DFT results

HSE06 gives Sr3Al2O6 [R-3m] a formation enthalpy of -3.01 eV per atom. In the lab, Sr3Al2O6 (Pa-3) shows a formation enthalpy of -3544.7 kJ/mol (298 K).
r2SCAN predicts that Ta24Mo24C24F [P2/m] (no spin) has a formation enthalpy of -0.40 eV per atom.
r2SCAN predicts that orthorhombic La3SbSe2 [Immm, No. 71] has a formation enthalpy of -2.01 eV per atom.
r2SCAN predicts that cubic Mo2TiV [Fm-3m, No. 225] has a formation enthalpy of -0.06 eV per atom.
r²SCAN+rVV10 predicts that Au5Sn4 [C2/m] (no spin) has a formation enthalpy of -0.06 eV per atom.
r2SCAN predicts that Ir16O45(ClO3) [R3] (no spin) has a formation enthalpy of -0.56 eV per atom.
r2SCAN gives orthorhombic Sr2Ge [Pnma] a formation enthalpy of -0.65 eV per atom.
r²SCAN+rVV10 gives LaPdIn4 [Cmcm] a formation enthalpy of -0.64 eV per atom.
PBEsol gives orthorhombic Co2Ge [Pnma, No. 62] a formation enthalpy of -0.21 eV per atom.
r²SCAN+U gives BaMn8O16 [P2/c] a formation enthalpy of -2.06 eV per atom.
r2SCAN predicts that hexagonal O9Se2Sr3 [P63/mmc, No. 194] has a formation enthalpy of -1.89 eV per atom.
r²SCAN+rVV10 gives tetragonal Ag7Ba8F8InTe8 [I-4m2, No. 119] a formation enthalpy of -2.17 eV per atom.
LDA gives orthorhombic Rh6Ti5V [Immm, No. 71] a formation enthalpy of -0.73 eV per atom.
r²SCAN+rVV10 gives tetragonal AsKMn [P4/nmm, No. 129] a formation enthalpy of -0.69 eV per atom.
r2SCAN predicts that NiGe53 [F-43m] has a formation enthalpy of 0.02 eV per atom.
r²SCANh predicts that cubic N26PY27 [Fm-3m, No. 225] has a formation enthalpy of -1.93 eV per atom.
r2SCAN gives orthorhombic O4SnTi [Pmn21, No. 31] a formation enthalpy of -2.57 eV per atom.
r2SCAN predicts that monoclinic Mo2Sc5 [C2/m, No. 12] has a formation enthalpy of 0.20 eV per atom.
r²SCAN+rVV10 predicts that monoclinic PSe5Zr4 [C2/m, No. 12] has a formation enthalpy of -1.58 eV per atom.
r2SCAN predicts that monoclinic BaBiPt2Sn [P21/m, No. 11] has a formation enthalpy of -0.78 eV per atom.
r²SCANh gives tetragonal AuIn5Se8 [P-42m, No. 111] a formation enthalpy of -0.64 eV per atom.
r²SCAN+rVV10 gives tetragonal Al2SnTe [P-4m2, No. 115] a formation enthalpy of -0.12 eV per atom.
r²SCAN+rVV10 predicts that rock-salt NY has a formation enthalpy of -2.04 eV per atom. In the lab, it shows a formation enthalpy of -71.5 kcal/mol (fcc, 298 K).
r2SCAN predicts that LiCoMnO4 [Imma] has a formation enthalpy of -1.92 eV per atom.
r²SCAN+rVV10 gives Tm6Cu2Al [Immm] a formation enthalpy of -0.26 eV per atom.
r2SCAN predicts that tetragonal Cu2Ge2Sr [I4/mmm, No. 139] has a formation enthalpy of -0.40 eV per atom.
r2SCAN predicts that cubic NdNiSb [F-43m, No. 216] has a formation enthalpy of -0.94 eV per atom.
r²SCAN+rVV10 predicts that orthorhombic Li2NO2P [Cmc21, No. 36] has a formation enthalpy of -2.09 eV per atom.
r2SCAN predicts that orthorhombic La2Pt3Sn5 [Ibam, No. 72] has a formation enthalpy of -0.87 eV per atom.
r2SCAN gives HfZr3O [Pm-3m] a formation enthalpy of -1.18 eV per atom.
vdW-DF3-opt2 predicts that trigonal Sb4Te7Zn [P-3m1, No. 164] has a formation enthalpy of -0.13 eV per atom.
r²SCAN+rVV10 predicts that NaAlTe2 [I4/mcm] has a formation enthalpy of -0.81 eV per atom.